According to HSE06+D3(BJ), VNb₂S₆ [Cm] (remark: doubtful: the reference from which the result counts may be unsound) has an enthalpy of mixing ΔH_mix from the R3m end members NbS₂ and VS₂ of -25.11 meV/atom.